{"formula": "C32H24Cl2Cu2N4O6", "sg": "P-1, triclinic", "xc": "r2SCAN+rVV10", "electron effective mass for density of states calculations [mₑ]": 13, "conduction-band effective DOS at 300 K [cm⁻³]": 1.1e+21, "energy offset of the next same-spin conduction band [eV]": 0.01, "spin splitting between the conduction band edges [eV]": 0.56, "valence-band hole effective mass [mₑ]": 46, "m_dh* [mₑ]": 8.1}